First-principles data

amorphous 68SiO2-32CaO (mol%) by r2SCAN+rVV10 (remark: a learned potential made the glass; this method failed its lab check; its conductivities tend to be low) => Allen-Feldman thermal conductivity (600 K) 0.973 W/(m K)